Computed values

AlThSbO6 in P312
functional: r²SCAN shifted to the HSE06 gap
RI (long-wavelength limit): 1.88
electronic dielectric constant: 3.52
optical constant n at 589 nm: 1.90
Δn(λ → ∞): 0.010
Δn(589 nm): 0.010
V_d: 52